ωB97X-D3(BJ) predicts that the reactant complex of the gas-phase protolysis MoOCl4 + HN(CH3)2 → MoO(N(CH3)2)Cl3 + HCl (singlet) has an entropy change from the isolated reactants at 298 K and 1 bar of -175.9 J/(mol K) and a total Hirshfeld charge of the reactant 1 fragment of -0.12 e.
ωB97X-D3(BJ) gives the reactant complex of the gas-phase oxidative addition CoCp(CO) + NH3 → CoH(NH2)Cp(CO) (triplet state) an entropy change from the isolated reactants at 298 K and 1 bar of -115.7 J/(mol K), a total Hirshfeld charge of the reactant 1 fragment of -0.22 e and a Nα − Nβ on the first reactant fragment of 1.94.
ωB97X-D3(BJ) predicts that the reactant complex of the gas-phase reaction Hf(CH3CH(CH3)O)4 + SiH3OH → Hf(CH3CH(CH3)O)3(OSiH3) + CH3CH(CH3)OH (singlet; second reactant: a molecular model of a lone silanol, in its smallest model; surface modeled: silica) has an entropy change from the isolated reactants at 298 K and 1 bar of -222.8 J/(mol K), a length of the additional O-Si bond between the two reactants of 1.97 Å, a Mayer bond order (MBO) of the additional O–Si bond linking the reactants of 0.50 and a total Hirshfeld charge of the reactant 1 fragment of 0.07 e.
ωB97X-D3(BJ) predicts that the reactant complex of the gas-phase protolysis CuCl + HN(CH3)2 → Cu(N(CH3)2) + HCl (singlet state) has an entropy change from the isolated reactants at 298 K and 1 bar of -148.0 J/(mol K) and a total Hirshfeld charge of the reactant 1 fragment of -0.24 e.
ωB97X-D3(BJ) gives the pre-reaction complex of the gas-phase ligand exchange MoBr4 + SiH2Cl2 → MoBr3Cl + SiH2BrCl (triplet state) an entropy change from the isolated reactants at 298 K and 1 bar of -148.9 J/(mol K), a total Hirshfeld charge of the reactant 1 fragment of -0.12 e and a Nα − Nβ on the first reactant fragment of 1.98.
ωB97X-D3(BJ) predicts that the reactant complex of the gas-phase oxidative addition NiCl2 + Si2H6 → Ni(SiH3)2Cl2 (triplet) has an entropy change from the isolated reactants at 298 K and 1 bar of -143.5 J/(mol K), a length of the additional Ni-H bond between the two reactants of 1.84 Å, a Mayer bond order (MBO) of the additional Ni–H bond linking the reactants of 0.25, a total Hirshfeld charge of the reactant 1 fragment of -0.26 e and a Nα − Nβ on the first reactant fragment of 1.86.
ωB97X-D3(BJ) (ωB97X-V for some structures) gives the reactant complex of the gas-phase oxidative addition MoCp(CO)(NO) + H2O → MoHCp(OH)(CO)(NO) (singlet state) an entropy change from the isolated reactants at 298 K and 1 bar of -140.7 J/(mol K).
ωB97X-D3(BJ) gives the reactant complex of the gas-phase oxidative addition Rh(acac) + N2H4 → Rh(acac)(NH2)2 (triplet; acac: acetylacetonate) (remark: a ground state's spin is unsure) an entropy change from the isolated reactants at 298 K and 1 bar of -157.6 J/(mol K).
ωB97X-D3(BJ) gives the pre-reaction complex of the gas-phase reaction MoOF4 + Si(NH2)4 → Mo(NHSi(NH2)3)(OH)F4 (singlet; second reactant: a molecular model of an amino group; surface modeled: silicon nitride) an entropy change from the isolated reactants at 298 K and 1 bar of -160.5 J/(mol K) and a total Hirshfeld charge of the reactant 1 fragment of -0.24 e.
ωB97X-D3(BJ) gives the prereaction complex for the ligand exchange SnCl4(g) + SiH3N(CH3)2(g) → Sn(N(CH3)2)Cl3(g) + SiH3Cl(g) (singlet state) an entropy change from the isolated reactants at 298 K and 1 bar of -182.9 J/(mol K) and a total Hirshfeld charge of the reactant 1 fragment of -0.19 e.
ωB97X-D3(BJ) predicts that the gas-phase adduct of W(CO)5 with N2H4 preceding oxidative addition to form W(NH2)2(CO)5 (singlet state) has an entropy change from the isolated reactants at 298 K and 1 bar of -152.2 J/(mol K) and a total Hirshfeld charge of the reactant 1 fragment of -0.25 e.
ωB97X-D3(BJ) gives the pre-reaction complex of the gas-phase reaction HfI4 + Si(O)(OSiH3)2 → Hf(OSiI(OSiH3)2)I3 (singlet; second reactant: a molecular model of a silanone, which is an Si=O; surface modeled: silica) an entropy change from the isolated reactants at 298 K and 1 bar of -206.4 J/(mol K), a length of the additional Hf-Si bond between the two reactants of 3.51 Å, a Mayer bond order (MBO) of the additional Hf–Si bond linking the reactants of 0.13, a length of the additional Hf-H bond between the two reactants of 2.20 Å, a Mayer bond order (MBO) of the additional Hf–H bond linking the reactants of 0.21 and a length of the additional Hf-O bond between the two reactants of 2.16 Å.
ωB97X-D3(BJ) gives the reactant complex of the gas-phase reaction Mo(cyclo[CH2CHCHCHCHCHCH])(CO)2 + HOSiH2OSiH2OH → MoH(cyclo[CH2CHCHCHCHCHCH])(OSiH2OSiH2OH)(CO)2 (singlet; second reactant: a molecular model of a pair of neighbouring silanols; surface modeled: silica) an entropy change from the isolated reactants at 298 K and 1 bar of -200.1 J/(mol K), a length of the additional Mo-Si bond between the two reactants of 2.49 Å, a Mayer bond order (MBO) of the additional Mo–Si bond linking the reactants of 0.71, a length of the additional Mo-H bond between the two reactants of 1.71 Å, a Mayer bond order (MBO) of the additional Mo–H bond linking the reactants of 0.57 and a total Hirshfeld charge of the reactant 1 fragment of 0.24 e.
ωB97X-D3(BJ) predicts that the reactant complex for gas-phase abstraction from RhCl3 by atomic hydrogen to give RhCl2 and HCl (doublet state) (remark: a ground state's spin is unsure) has an entropy change from the isolated reactants at 298 K and 1 bar of -94.8 J/(mol K).
ωB97X-D3(BJ) predicts that the reactant complex of the gas-phase oxidative addition RhCp(CO) + H2O → RhHCp(OH)(CO) (singlet) has an entropy change from the isolated reactants at 298 K and 1 bar of -142.6 J/(mol K) and a total Hirshfeld charge of the reactant 1 fragment of -0.18 e.
ωB97X-D3(BJ) gives the reactant complex of the gas-phase ligand exchange Cu(acac)2 + AlH3 → CuH(acac) + AlH2(acac) (doublet; acac: acetylacetonate) an entropy change from the isolated reactants at 298 K and 1 bar of -140.2 J/(mol K), a total Hirshfeld charge of the reactant 1 fragment of 0.29 e and a Nα − Nβ on the first reactant fragment of 1.00.
ωB97X-D3(BJ) gives the reactant complex of the gas-phase reaction Ru(chd)(CO)2 + Si(OH)(NH2)3 → RuH(OSi(NH2)3)(chd)(CO)2 (singlet; second reactant: a molecular model of a silanol on nitride; surface modeled: silicon nitride; chd: 1,3-cyclohexadiene) an entropy change from the isolated reactants at 298 K and 1 bar of -204.2 J/(mol K), a length of the additional Ru-N bond between the two reactants of 2.26 Å, a Mayer bond order (MBO) of the additional Ru–N bond linking the reactants of 0.37 and a total Hirshfeld charge of the reactant 1 fragment of -0.13 e.
ωB97X-D3(BJ) gives the product complex of the gas-phase ligand exchange MoF6 + AlH(CH3)2 → MoHF5 + Al(CH3)2F (singlet) an entropy change from the isolated reactants at 298 K and 1 bar of -164.3 J/(mol K), a length of the additional Mo-C bond between the two reactants of 2.21 Å, a Mayer bond order (MBO) of the additional Mo–C bond linking the reactants of 0.95, a length of the additional F-Al bond between the two reactants of 1.72 Å, a Mayer bond order (MBO) of the additional F–Al bond linking the reactants of 0.78 and a total Hirshfeld charge of the reactant 1 fragment of -0.47 e.
ωB97X-D3(BJ) (ωB97X-V for some structures) predicts that the reactant complex of the gas-phase abstraction Ru(chd)(CO)3 + OH → Ru(cyclo[CH2CHCHCHCHCH])(CO)3 + H2O (doublet; chd: 1,3-cyclohexadiene) has an entropy change from the isolated reactants at 298 K and 1 bar of -118.3 J/(mol K).
ωB97X-D3(BJ) predicts that the reactant complex of the gas-phase oxidative addition Ir(MeCp) + HCl → IrH(MeCp)Cl (triplet) has an entropy change from the isolated reactants at 298 K and 1 bar of -133.3 J/(mol K), a total Hirshfeld charge of the reactant 1 fragment of -0.21 e and a Nα − Nβ on the first reactant fragment of 1.92.
ωB97X-D3(BJ) gives the reactant complex of the gas-phase protolysis Rh(cod)Cp + HCOOH → Rh(HCOO)(cod) + CpH (singlet; cod: 1,5-cyclooctadiene) an entropy change from the isolated reactants at 298 K and 1 bar of -164.5 J/(mol K) and a total Hirshfeld charge of the reactant 1 fragment of 0.04 e.
ωB97X-D3(BJ) predicts that the gas-phase adduct of CuCl with HCl preceding oxidative addition to form CuHCl2 (singlet state) has an entropy change from the isolated reactants at 298 K and 1 bar of -113.3 J/(mol K) and a total Hirshfeld charge of the reactant 1 fragment of -0.21 e.
ωB97X-D3(BJ) gives the pre-reaction complex of the gas-phase protolysis Ir(CH2CHCH2)(CO)3 + HCOOH → Ir(HCOO)(CO)3 + CH3CHCH2 (singlet state) an entropy change from the isolated reactants at 298 K and 1 bar of -151.5 J/(mol K) and a total Hirshfeld charge of the reactant 1 fragment of 0.07 e.
ωB97X-D3(BJ) predicts that an intermediate minimum on the potential energy surface for the gas-phase ligand exchange AlF3 + AlI3 → AlF2I + AlFI2 (2S+1 = 1, both reactant-side and product-side bonds present) has an entropy change from the isolated reactants at 298 K and 1 bar of -159.2 J/(mol K) and a total Hirshfeld charge of the reactant 1 fragment of -0.15 e.